non-crystalline InGaZnO₄ with OH, in reconstructed form, recoil ejection of Ga from the surface, individual trajectory of gallium recoiling perpendicularly outward from 1.74 Å below the slab's highest atom, initial kinetic energy 16.41 eV, 4 Ga–O bonds to the surface, 0 K, 1.16 nm² cell by r2SCAN molecular dynamics (remark: a learned potential made the glass) -> outward normal displacement of Ga at t = 70.52 fs 3.51 Å, outward normal displacement of Ga at t = 87.02 fs 4.04 Å, outward normal displacement of Ga at t = 105.02 fs 4.54 Å, outward normal displacement of Ga at t = 124.52 fs 5.00 Å, outward normal displacement of Ga at t = 148.52 fs 5.51 Å